| formula | space group | method | calculated bandgap energy [eV] |
|---|---|---|---|
| LiAlS2 | I-42d | B3LYP | 5.20 |